According to GGA-PBEsol, MgGa2O4 (R3m) has an enthalpy of formation of -2.23 eV/atom.

At the PET-OMat-S (machine-learned potential) level, Au2As2P (C2/m) shows a transverse wave speed cT in a polycrystalline solid of 1.579 km s⁻¹ and a Debye temperature from elastic constants of 188.3 K.

According to GGA-PBE, the (11-20) surface of RhPt (R-3m) (9.5 Å film) has a theoretical VBM–CBM gap of 0.00 eV.

According to r²SCAN, Fe substituting for Cd (site 2 of 2) in AgCd2AlTe4 (Amm2) (12.5% Fe) has a total spin magnetic moment of the cell of 4 Bohr magnetons and a largest local magnetic moment (spin contribution) of 3.388 Bohr magnetons.

According to r2SCAN+D3(BJ), a nanosheet of Cd4I3Br3Cl2 (remark: doubtful) has a valence band maximum below the vacuum level of 6.77 eV.

At the HSE06@PBE level, C substituting for N in a sheet of BN (6.25% C) shows an E_vac − E_CBM of 4.34 eV.

According to r²SCAN, P substituting for Sn in SnGe5Si2 (P3m1) (1 in 4) has a DOS near EF (about ±0.4 eV) of 0.119 states/eV per atom.

According to GGA-PBEsol, a vanadium-for-S substitution in SrSO3 (P2_1/m) (1 out of 6) has a total spin magnetic moment of the cell of 1 Bohr magnetons.

At the SCAN level, a Se-for-S substitution (SeS) in ZrSiS (P4/nmm) (1 out of 8) (remark: doubtful: it includes the strain energy of another functional's geometry) shows a substitution energy of 0.71 eV.

At the GGA-PBEsol level, a SrAg2(110) slab (Imma) (8.0 Å slab) shows a theoretical VBM–CBM gap of 0.00 eV.

At the r2SCAN+D3(BJ) level, a Pb-for-Tl substitution (PbTl) in AuTl2 (I4/mcm) (25% Pb-doped) shows a DOS near EF (about ±0.4 eV) of 0.412 states/eV per atom.

At the GGA-PBEsol level, O substituting for P in WP (P-6m2) (1 in 18) shows a substitution energy of 0.48 eV.

At the r²SCAN level, cubic BaTiO3 (Pm-3m) shows a highest Gamma-point phonon wavenumber of the calculated cell of 748.8 cm^-1.

At the GGA-PBEsol level, a Bi-for-Si substitution (BiSi) (site 2 of 2) in HfZrSi2O8 (I-4m2) (1 out of 6) shows a total spin magnetic moment of the cell of 0.999 Bohr magnetons and a largest local magnetic moment (spin contribution) of 0.252 Bohr magnetons.

At the r2SCAN+D3(BJ) level, P substituting for S (next to 1 Mo and 2 Ti) in TiMo2TaS8 (Pmm2) (1 in 32) shows a unit cell dimension a of 3.262 Å, a unit-cell edge length b of 12.10 Å, a unit cell dimension c of 5.688 Å, an average of the 3 shortest interatomic distances from the doping site of 2.320 Å and a relative change in volume per atom of 0.819 %.

At the r²SCAN level, CoAuIn2Al2 (R-3m) shows a theoretical VBM–CBM gap of 0.00 eV.